First-principles data

HISS run on hafnium zirconium oxide (HfZrO4) [Pc], sulfur incorporated on the oxygen sublattice, O site, 2 Hf + 2 Zr neighbours at a mean 2.19 Å, net moment 1 μB at charge +5 and 0 μB at charge +4, metastable form at charge +4 (remark: it has rearranged away from the named sites; one charge is never the lowest (negative U); an unsure charge correction; a lower structure may be missing) finished: configuration coordinate displacement ΔQ for the +5/+4 transition = 6.83 amu^½ Å, max. atomic displacement, +5/+4 = 0.90 Å
rev-vdW-DF2 run on reaction NiCp(NO)* → Ni(cyclo[CCHCHCHCH])(NO)* + H* on Al-terminated NiAl(100) (remark: it probably has a faster way to split) finished: d(C–H) at the transition state for the bond being cleaved = 1.65 Å, TS imaginary mode frequency with a frozen slab (absolute value) = 1313 cm⁻¹, net charge on the adsorbate at the saddle point (Bader partitioning) = -3.76 e, zero-point energy correction to the forward activation energy = -0.18 eV
r2SCAN+rVV10 on rescaled PBEsol geometries run on W [Im-3m], adsorbed atomic O on the (110) surface, unreconstructed, with the step along [1-11], on the vicinal (5 4 -1) surface with terraces 11.6 Å wide, one O per 8.2 Å of step (remark: this method missed its lab check) finished: step binding energy (most stable step site vs. most stable terrace site, positive if the step is favored) = 0.34 eV, change in step energy per unit length on moving O from the terrace to the step = -41 meV/Å, log10 of the step-to-terrace site occupancy ratio (most stable site of each, dilute Boltzmann estimate at 25 °C) = 5.7, log10 of the step-to-terrace site occupancy ratio (most stable site of each, dilute Boltzmann estimate at 200 °C) = 3.6, log10 of the step-to-terrace site occupancy ratio (most stable site of each, dilute Boltzmann estimate at 400 °C) = 2.5
RPBE on r2SCAN+rVV10 geometries run on polar orthorhombic Hf0.5Zr0.5O2(111) thin film (space group Pca2_1) with rhodium (111) top and bottom electrodes shorted together, 6 cation planes thick, ordered alloy, fcc Rh strained to fit the film, abrupt single-domain model, polarization counted from cubic fluorite, with 1/2 N added for each outermost cation at its top interface, at the bottom electrode (remark: the same calculation in r2SCAN+rVV10 missed its lab check; includes any change in the interface's bonding) finished: Δφ_Bn on switching P from pointing toward the electrode to pointing away from it = -0.06 eV
HSE06 on r2SCAN geometries run on a-Ga2O3, Ga atom (bonded to 4 O and 1 H; to 4 O without the defect; 1.85 Å from the defect) at interstitial H (charge -1; as H on metal; nearest metals Ga at 1.6 Å, Ga at 1.8 Å, Ga at 2.8 Å, Ga at 2.8 Å and Ga at 3.0 Å) (remark: such values missed their lab check; a learned potential made the glass; usually not the lowest form at this charge; includes a lasting rearrangement of the glass) finished: C_Q (e²qQ/h) of ⁷¹Ga = 14.9 MHz
PBEsol run on Si [Fd-3m], ordered alloy with Mg on 1 of 16 Si sites, neutral Si15Mg cell of symmetry F-43m, in shear on (111) along [11-2], other stresses relaxed (remark: the structure may change to another form before the highest stress) finished: τ_true at shear strain γ = 5.2% = 0.98 GPa, τ_true at shear strain γ = 8.8% = 2.00 GPa, τ_true at shear strain γ = 12.2% = 2.80 GPa, τ_true at shear strain γ = 15.8% = 3.39 GPa, τ_true at shear strain γ = 19.2% = 3.69 GPa, τ_true at shear strain γ = 21% = 3.64 GPa
r2SCAN on r2SCAN+rVV10 geometries run on m-ZrO2 (111) slab in vacuum (P21/c, 6 cation layers), Sr-doped in the first subsurface cation layer, 1 Sr on Zr sites and 1 oxygen vacancy per 49 Å², unpassivated (remark: not checked against measurements; includes a lasting rearrangement of the host) finished: dissolution energy of rocksalt SrO with displaced host cations forming monoclinic ZrO2 = 0.152 eV per Sr, change in vacuum-level discontinuity on dopant incorporation (surface near the dopants minus remote surface) = -0.52 eV
PBEsol on HSE06 geometries run on BN [F-43m], pair made of a boron vacancy and silicon incorporated on the boron sublattice, charge -1, spin 1/2, about Cs symmetry, nucleus: Si with 4 N at 1.62 to 1.74 Å, part of the defect, 3.97 Å from the atom with the most spin finished: integrated spin magnetization in the atom's Voronoi volume = 0.004 electrons